Calculated properties

formula & space group & functional & remark & result \\
\hline
Co$_{5}$Al$_{6}$ & P$\bar{3}$m1 & r2SCAN & - & shear modulus 108 GPa; Young's modulus 262 GPa \\
GdCrB$_{4}$ & Pbam & r²SCAN+rVV10 & - & calculated energy band gap 0.0 eV \\
Sm3FeAlS7 & P63 & r2SCAN & 4f moments left out & total magnetic moment per atom 0.0 μB/atom \\
CuAlTeS & Cc & HSE06 & - & calculated smallest direct band-gap energy E$_{g}$,dir 2.51 eV; calculated E$_{gap}$ with SO coupling 2.46 eV \\
Au$_{2}$SiSe$_{3}$ & P2$_{1}$/c & r2SCAN & - & total magnetic moment per atom 0.0 μB/atom \\
spiroffite-type Co$_{2}$Te$_{3}$O$_{8}$ & - & r²SCAN+U & - & largest site-resolved magnetic moment 2.59 Bohr magnetons; saturation magnetization 0.00 T; lowest energy among non-FM spin configurations, referenced to FM -15 meV per magnetic atom \\
Ba3FeSbO7 & Cmcm & r²SCAN+U & - & calculated smallest direct band-gap energy E$_{g}$,dir 2.56 eV \\
Ti2GeN & P63/mmc & PBEsol+DMFT at 600 K with a fixed double counting, paramagnetic & - & calculated paramagnetic-phase band gap from dynamical mean-field theory 0.0 eV; DMFT mass enhancement 1.17; Sommerfeld coefficient γ per formula unit from DMFT 5.8 mJ/(mol K²); max. local √⟨m_z²⟩ (DMFT) 1.56 Bohr magnetons; largest screened local moment along one axis from paramagnetic DMFT 0.10 Bohr magnetons \\